Calculated properties

| crystal | symmetry | case | functional | remark | result |
|---|---|---|---|---|---|
| Y-substituted wurtzite Al0.75Sc0.25N (8.33% cation-site substitution) | - | (0001) film, +3% biaxial strain, one Al32Sc12Y4N48 SQS | PBEsol | not checked against measurements | c-axis longitudinal acoustic velocity with piezoelectric stiffening 7.94 km/s |
| a-SiO2 with an OH site density of 4.1 sites/nm² | - | reaction O-H* + SiHCl3 → O-SiHCl2* + HCl, supercell area of 1.45 nm² | HSE06-D3(BJ)//r²SCAN+rVV10 | not checked against measurements; one patch of a glass that a learned potential made; the reference surface relaxed to a lower form; the slab has a lower form | energy change of reaction from isolated reactants to adsorbed products -0.75 eV; overall reaction energy, separated reactants to separated products -0.36 eV; desorption energy of the gaseous by-product 0.39 eV |
| Si(111) terminated by one H atom per outermost Si atom | - | reaction Si-H* + Hf(NEtMe)4 → Si-Hf(NEtMe)3* + HNEtMe (ligand exchange on a hydrogen-ended surface), surface supercell of 1.15 nm² | r²SCAN+rVV10 | not checked against measurements | adsorption energy prior to reaction, negative for binding -0.69 eV; reaction energy ΔE, separated reactants → separated products 0.07 eV; reaction energy at the most stable site found, from separated reactants to separated products -0.24 eV; ΔE_rxn from the separated reactants to the adsorbed products, prior to desorption -0.27 eV; desorption energy of the gaseous product 0.34 eV |
| gas-phase reaction SnMe3(nPr) → SnMe3 + nPr | - | - | a collision-limit estimate on r²SCAN-D4//PBE0-D3(BJ) | not checked against measurements | log10 of the upper limit to the high-pressure-limit rate constant (s⁻¹) at 200 °C -7.7; log10 of the upper limit to the high-pressure-limit rate constant (s⁻¹) at 300 °C -2.9; log10 of the upper limit to the high-pressure-limit rate constant (s⁻¹) at 400 °C 0.5 |
| HCl/GaN(0001) with OH and H2O on the top-layer Ga atoms in a 3:1 ratio | - | intact molecule, surface coverage 0.95 nm^-2 | HSE06-D3//r²SCAN+rVV10 | not checked against measurements; the slab has an unscreened polarization field; the surface is metastable, as it has a lower form; at best metastable, as a reacted form is lower in r2SCAN+rVV10 | adsorption energy, defined as E(adsorbate/surface) − E(surface) − E(free adsorbate) -0.47 eV |
| gaseous BH3(NMe3) | - | - | PBE0-D3(BJ) | - | R(B-H), central atom-ligand 1.214 Å; R(B-N), central atom-ligand 1.630 Å; intrinsic atomic orbital charge on the central B -0.41 e; q(B) of the central atom from Bader analysis 1.84 e |
| an Al dangling bond (backed by three N) near the interface of Si3N4 on the polar faces of Al0.25Ga0.75N | - | 0.7 Å into the Al0.25Ga0.75N from interface 1, the metal face, (0001), of Al0.25Ga0.75N against Si3N4, total charge 0, reaction: among the atoms of Al-H + HF, a step that breaks Al-H and N-H and forms H-H | RPBE | one path at one site in one model; a more direct path may be much lower; not checked against measurements | transition-state energy relative to the isolated neutral passivated site and gas-phase HF 0.05 eV |
| reaction RhF* → Rh* + F* on Rh(111) precovered with 9.9 AlF per nm² | - | A = 1.01 nm² | r²SCAN+rVV10//rev-vdW-DF2 | this method puts whole depositions too far uphill; the layer rearranges into a higher form than its reference, and a lower one may exist; an adsorbed state may be short-lived; the slab's lower magnetic state isn't used | energy change of the surface reaction, each species adsorbed on its own 1.13 eV |
| monoclinic HfO2 | P21/c, monoclinic | vacancy–F complex (V_O–F_O), charge -2, spin 1/2, on the O site with 4 Hf at a mean 2.20 Å and the O site with 3 Hf at a mean 2.08 Å, about C1 symmetry, nucleus: Hf with 7 O at 2.06 to 2.23 Å, 3.95 Å from the atom with the most spin | HSE06 | hardly checked against measurements for such a metal; the orbital term is left out, and may be large; the isotropic part lacks core polarization | ¹⁷⁷Hf principal hyperfine coupling constant (smallest in magnitude) 20.1 MHz; hafnium-177 hyperfine interaction tensor eigenvalue with the middle absolute value 22.3 MHz; ¹⁷⁷Hf A-tensor eigenvalue of largest magnitude 22.8 MHz |
| isolated system of one neutral sodium atom and one neutral magnesium atom | - | most stable electronic state found, E = 0 for the dissociated atoms | scalar-relativistic Hartree-Fock | not checked against measurements | interatomic potential at 0.8 Å 95.80 eV; interatomic potential at 0.9 Å 58.54 eV; interatomic potential at 1 Å 36.98 eV; interatomic potential at 1.1 Å 24.37 eV; interatomic potential at 1.2 Å 16.84 eV; interatomic potential at 1.3 Å 12.22 eV |
| a single Cu adatom at a close-packed step of W(110) | - | - | transition-state theory on RPBE with r²SCAN+rVV10's prefactor | the same calculation in r2SCAN+rVV10 missed its lab check on barriers | on-terrace surface-diffusion hopping rate per path at 25 °C 7.6e+07 s⁻¹; on-terrace surface-diffusion hopping rate per path at 100 °C 5.3e+08 s⁻¹; on-terrace surface-diffusion hopping rate per path at 250 °C 4.9e+09 s⁻¹; on-terrace surface-diffusion hopping rate per path at 400 °C 1.7e+10 s⁻¹ |
| interstitial Zr in amorphous Ta2N | - | relaxed from the largest voids, site-averaged | r2SCAN | a learned potential made the glass | net atomic charge of Zr from Bader analysis, saddle point of the easiest hop 1.41 e; QTAIM atomic volume of Zr at the saddle point of the hop with the smallest migration barrier 14.1 Å³; on-site magnetic moment of zirconium at the saddle point of the lowest-activation-energy hop 0.0 μB; dNN(Zr) at the saddle point of the lowest-barrier hop 2.19 Å |
| a single Mo adatom on Re(0001) | - | - | RPBE | the same calculation in r2SCAN+rVV10 missed its lab check on metal adatoms | adatom binding energy relative to the free atom (negative = bound) -4.492 eV |
| polar orthorhombic (Pca21) ZrO2 with Yb on 18.8% of the cation sites and compensating vacancies on 4.69% of the O sites | - | stress-free, one quasi-random Zr26Yb6O61 cell, single domain, axis 1 the long one and 3 along the polarization as counted from fluorite | PBEsol | not checked against measurements; the polar phase is strongly distorted | piezoelectric stress coefficient e31 0.83 C m⁻²; piezoelectric stress coefficient e32 -0.63 C m⁻²; piezoelectric stress coefficient e15 0.23 C m⁻²; piezoelectric stress coefficient e24 0.59 C m⁻² |
| elementary step CH3NCH2* + * → CH3NCH* + H* on NbSi2(10-12) with Si termination | - | - | harmonic transition-state theory on r²SCAN+rVV10//rev-vdW-DF2 | the same calculation in rev-vdW-DF2 missed its lab check on barriers | log10(kf/s⁻¹) at 200 °C 7.8; log10(kf/s⁻¹) at 300 °C 8.7; log10(kf/s⁻¹) at 400 °C 9.4; log10 of the reverse reaction rate per site in s⁻¹ at unit coverages and 300 °C 6.6; log10 of the reactive uptake coefficient per gas-surface collision at T = 300 °C 0.0 |
| hydrogenated amorphous silicon nitride (a-SiN:H, 20 at.% H, Si44N62H26 supercell) | - | one NH3 molecule, bottleneck of one cell, ring = 8 Si + 8 N, d(bottleneck center–nearest atom) = 1.26 Å in the unperturbed host, guest–host d_min = 1.48 Å for H···N | r²SCAN on r²SCAN+rVV10 geometries | not checked against measurements; the glass is a bond-switching model; for the intact gas, which may also react with the glass | Ea for permeation (highest transition state on the easiest route through the glass vs. the free gas) 2.02 eV; migration energy Em (deepest site to the peak of the lowest-barrier path across the glass) 2.88 eV |
| gaseous WSCl⁺ | - | triplet, cation of: chlorosulfidotungsten | ωB97X-D3(BJ) | - | W-S internuclear distance 2.043 Å; W-Cl internuclear distance 2.180 Å; θ(Cl–W–S) 110 ° |
| NiSi | Pnma, orthorhombic | free-standing (010) slab, 0.67 nm thick,, 4 atomic planes, ordered array of 3.5 F adatoms per nm² on the upper surface, at 300 K, current flow in the [001] direction | PBEsol on rescaled r²SCAN geometries | not checked against measurements | width-normalized ballistic conductance 3.25 G₀/nm; ballistic conductance per unit area 0.378 ×10¹⁵ S/m²; (G_bal/A)/(G_bal/A)_bulk 0.740; CRTA conductivity divided by the bulk value at identical τ 0.370; ballistic conductance ratio G/G_clean (same crystallographic direction) 0.778 |
| an isolated pair of neutral Br atoms | - | lowest electronic state found, relative to the separate atoms | scalar-relativistic ωB97M-V | not checked against measurements | interatomic potential at 0.3 Å 7901.6 eV; interatomic potential at 0.35 Å 5323.0 eV; interatomic potential at 0.4 Å 3715.8 eV; interatomic potential at 0.45 Å 2647.4 eV; interatomic potential at 0.5 Å 1950.0 eV; interatomic potential at 0.6 Å 1099.3 eV |
| Ru(0001) surface covered by a quarter monolayer of oxygen on hcp sites in a (2×2) pattern | - | reaction MoF6 → MoF5* + F*, 1.01 nm² periodic slab, gas held at 10 Pa | transition-state theory on r²SCAN+rVV10 | this method missed its lab check on sticking probabilities; a structure isn't fully relaxed; the product can fall back, so it assumes a further step that takes 1 s | log10 of the net turnover frequency in s⁻¹ at 150 °C, neglecting competing reactions 4.2; log10 of the net turnover frequency in s⁻¹ at 250 °C, neglecting competing reactions 4.2; log10 of the net turnover frequency in s⁻¹ at 350 °C, neglecting competing reactions 3.0; log10 of the net turnover frequency in s⁻¹ at 450 °C, neglecting competing reactions 1.0 |
| TiN(001)–amorphous Al2O3–TiN(001) junction with O added at an areal density of 5.2 nm⁻² | - | N atom (bonded to 5 Ti at 2.09 to 2.26 Å and 1 Al at 2.11 Å; in the electrode's outer plane) in a stack | PBEsol ΔSCF on r²SCAN geometries | atoms' shifts narrowly missed their lab check; one small model of the interface; the stack has a lower, rebuilt form | nitrogen 1s photoelectron binding energy Eb below the Fermi level, calibrated to one experimental reference line 396.83 eV; ΔEB(N 1s) relative to the mean line inside the electrode -0.67 eV; initial-state contribution to the N 1s core-level shift relative to the mean line inside the electrode -0.64 eV; final-state effect on the nitrogen 1s binding energy relative to the average inside the electrode -0.03 eV |
| gaseous B(CF3)3 | - | name: tris(trifluoromethyl)borane | ωB97M-V//ωB97X-D3(BJ) | the ion is at best metastable | cation relaxation energy (E_rearranged − E_neutral geometry) -3.15 eV |
| H2PO4⁻ attack on an Al(OH)2(H2O)-NHAl(OH)2(H2O) cluster representing AlN with Al–N bond rupture in aqueous medium | - | pathway with the entering group first bound to the metal, at 1 M etchant with 3 more explicit waters | ωB97M-V/SMD//B3LYP-D4 | this method missed its lab check; includes the metal's uptake of water; the metal may hold too few waters; forms with a further bridge, which can be much lower, were left out | reactant complex (RC) electronic energy relative to infinitely separated reactants -93.9 kJ/mol; ΔE‡_el (separated reactants → TS1, Al-O bond formation) -70.5 kJ/mol; INT electronic energy vs. separated reactants (non-water ligand added to metal, target bond unbroken) -120.4 kJ/mol; electronic energy of TS2 (Al-N bond cleavage) relative to the separated reactants -68.7 kJ/mol; relative electronic energy of the product complex (separated reactants set to zero) -150.5 kJ/mol |
| the aqueous cleavage of the Sn-O bond of Sn(CH3)(OH)2-OSn(OH)2CH3 (a cluster model of a tin-oxo resist) by HBr | - | 3 further explicit waters, etchant at 1 mol/L, its parts already together, a path on which the metal first binds the new group | LC-ωPBE-D3(BJ)/SMD//B3LYP-D4 | this method missed its lab check; rough, as its top isn't a saddle; the metal has fewer neighbors than in many solids, so may react far more easily than its film; the metal may hold too few waters; ωB97M-V's barriers on metals are below measured ones; forms with a further bridge, which can be much lower, were left out | Δ‡G at 25 °C (greatest increase from the reactants or any preceding local minimum) 45.1 kJ/mol; lg(k/s⁻¹) per bond from Eyring theory at 25 °C and c(preassociated etchant) = 1 mol/L 4.9 |